Computed values

formula & symmetry & case & method & remark & result \\
\hline
rhombohedral HgCdSe2 & #160 & -3% biaxial strain in the (0001) plane & PBEsol & - & volume 28 Å³/atom \\
hexagonal MoBaS3 & #194 & +1.6% biaxial strain in the (11-20) plane & PBEsol & - & volume 22 Å³/atom \\
orthorhombic GaInSe2 & #23 & - & BLYP & doubtful: it includes the strain energy of another functional's geometry & energy of formation -0.4 eV/atom \\
hexagonal AuSrAs & #194 & +3% biaxial strain in the (10-10) plane & r2SCAN & - & volume 26 Å³/atom \\